{"compound": "H-occupied O vacancy in amorphous Ga-Zn oxide with Ga:Zn = 1:1", "method": "r2SCAN", "remark": "a learned potential made the glass; not checked against measurements", "standard deviation over sites of the lowest single-hop barrier (charge +1, from H on metal to a hydroxyl) [eV]": 0.26, "standard deviation over sites of the lowest single-hop barrier (charge +1, H moves among the metals) [eV]": 0.77}
{"compound": "interstitial hydrogen in amorphous indium gallium zinc oxide (In:Ga:Zn = 2:1:2)", "method": "HSE06", "remark": "a learned potential made the glass; not checked against measurements; only 4 of 28 sites gave a value; in r2SCAN it would probably ionise first at some sites; a larger cell would probably lower r2SCAN's barrier at most sites", "standard deviation over sites of the lowest single-hop barrier (charge -1, from H on metal to a hydroxyl) [eV]": 0.22}
{"compound": "H interstitial in amorphous Ga-Zn-O (Ga:Zn = 2:1)", "method": "r2SCAN", "remark": "a learned potential made the glass; not checked against measurements; in r2SCAN it would probably ionise first at some sites", "standard deviation over sites of the lowest single-hop barrier (charge -1, H moves among the metals) [eV]": 0.30}
{"compound": "interstitial hydrogen in amorphous indium gallium zinc oxide (In:Ga:Zn = 2:1:3)", "method": "HSE06 (relaxed in HSE06)", "remark": "a learned potential made the glass; not checked against measurements; only 10 of 28 sites gave a value; in r2SCAN it would probably ionise first at some sites; a larger cell would probably lower r2SCAN's barrier at most sites", "standard deviation over sites of the lowest single-hop barrier (charge -1, from H on metal to a hydroxyl) [eV]": 0.32}
{"compound": "interstitial hydrogen in amorphous indium gallium zinc oxide (In:Ga:Zn = 3:1:2)", "method": "r2SCAN", "remark": "a learned potential made the glass; not checked against measurements", "standard deviation over sites of the lowest single-hop barrier (charge +1, the proton moves to another O) [eV]": 0.22}
{"compound": "H interstitial in amorphous Ga-Zn-O (Ga:Zn = 5:1)", "method": "HSE06", "remark": "a learned potential made the glass; not checked against measurements", "standard deviation over sites of the lowest single-hop barrier (charge +1, the proton moves to another O) [eV]": 0.22, "standard deviation over sites of the lowest single-hop barrier (charge -1, H moves among the metals) [eV]": 0.34, "standard deviation over sites of the lowest single-hop barrier (charge -1, from H on metal to a hydroxyl) [eV]": 0.34}
{"compound": "V_O filled by two H in amorphous In-Ga-O, In:Ga = 3:1", "method": "DD-PBE0", "remark": "a learned potential made the glass; not checked against measurements; in r2SCAN it would probably ionise first at some sites; a larger cell would probably lower r2SCAN's barrier at most sites", "standard deviation over sites of the lowest single-hop barrier (charge 0, from two H on metals to one H on metal and a hydroxyl) [eV]": 0.29}
{"compound": "interstitial H in amorphous In-Ga oxide (In:Ga = 1:5)", "method": "DD-PBE0", "remark": "a learned potential made the glass; not checked against measurements", "standard deviation over sites of the lowest single-hop barrier (charge +1, the proton moves to another O) [eV]": 0.38}
{"compound": "H interstitial in amorphous InGaZnO₄ (cooling rate 270 K/ps)", "method": "HSE06 (relaxed in HSE06)", "remark": "a learned potential made the glass; not checked against measurements", "standard deviation over sites of the lowest single-hop barrier (charge +1, the proton moves to another O) [eV]": 0.29}
{"compound": "V_O in a-In-Ga-Zn-O (In:Ga:Zn = 5:1:3)", "method": "HISS", "remark": "a learned potential made the glass; not checked against measurements", "standard deviation over sites of the lowest single-hop barrier (charge +2, the vacancy moves) [eV]": 0.43}
{"compound": "an O vacancy holding two H in amorphous In-Zn oxide (In:Zn = 5:1)", "method": "HSE06", "remark": "a learned potential made the glass; not checked against measurements", "standard deviation over sites of the lowest single-hop barrier (charge 0, H moves among the metals) [eV]": 0.22}
{"compound": "an O vacancy holding two H in amorphous In-Ga-Zn oxide (In:Ga:Zn = 3:1:1)", "method": "HSE06", "remark": "a learned potential made the glass; not checked against measurements; a larger cell would probably lower r2SCAN's barrier at most sites", "standard deviation over sites of the lowest single-hop barrier (charge 0, from two H on metals to H2) [eV]": 0.22}